Simulation summary

Compound & Space group & System & Theory & Result \\
\hline
Ag7Sn3 & C2/m, #12 & - & r²SCAN & Debye temperature (elastic) 160.2 K \\
NaRuBi2O6 & R3 & neutral Ru-on-Bi antisite (site 1 of 2), 30-atom cell & r²SCAN & density of states within about 0.4 eV of the Fermi energy 0.517 states/eV per atom \\